{"formula": "ordered Mg0.5Zn0.5Se", "sg": "P-4m2", "xc": "DD-r2SCANH", "computed band gap [eV]": 3.43}
{"formula": "LiHSe", "sg": "Cc", "case": "+0.8% strain applied along the [001] axis", "xc": "LAK", "computed band gap [eV]": 3.42}
{"formula": "BaY2O4", "sg": "Fd-3m", "case": "+2.25% biaxial (110) strain at constant perpendicular cell length", "xc": "revM11", "computed band gap [eV]": 9.63}
{"formula": "Na2MgZrSe4", "sg": "P2/m", "xc": "HSE06", "computed band gap [eV]": 1.51}
{"formula": "CsGaTe2", "sg": "C2/c", "case": "on the lattice of CsGaSe2", "xc": "DD-r2SCANH", "computed band gap [eV]": 2.28}
{"formula": "KLi2F3", "sg": "Immm", "case": "+0.8% biaxial strain in the (010) plane", "xc": "GW (G₀W₀@HSE06)", "computed band gap [eV]": 11.81}
{"formula": "AgSiP", "sg": "R3m", "xc": "vdW-DF3-opt2", "computed band gap [eV]": 0.78}
{"formula": "MgSiO3", "sg": "R32", "xc": "GW (G₀W₀@HSE06)", "computed band gap [eV]": 8.74, "experimental value": "MgSiO3 (enstatite, Pbca): band gap 8.8 eV (300 K, normal-incidence specular reflectance)"}